Crystal; System; Theory; Remark; Result
amorphous TiO2 surface with an OH density of 4.1 nm⁻²; "reaction O-[C3H9Si]* + HfCl4 → O-HfCl3* + [C3H9Si]Cl at a full inhibitor layer of (dimethylamino)trimethylsilane (bound by SiMe3(NMe2) + H* → SiC3H9* + C2H7N; 3.4 per nm²), supercell area of 1.46 nm²"; r²SCAN+rVV10; "not checked against measurements; one patch of a glass that a learned potential made"; reaction energy from the separated reactants to the separated products -0.61 eV
H-terminated Si(100)-(2×1), one H per surface dimer atom; reaction Si-H* + SiH3Me → Si-SiH2Me* + H2 (SiH3Me = methylsilane), 1.18 nm² slab cell, gas phase at 10 Pa; transition-state theory on rev-vdW-DF2//r²SCAN+rVV10; "this method missed its lab check on sticking probabilities; with estimated vibrations"; "lg(r_net / s⁻¹) per site, competing pathways excluded, T = 150 °C -22.2; lg(r_net / s⁻¹) per site, competing pathways excluded, T = 250 °C -17.7; lg(r_net / s⁻¹) per site, competing pathways excluded, T = 350 °C -14.5; lg(r_net / s⁻¹) per site, competing pathways excluded, T = 450 °C -12.3"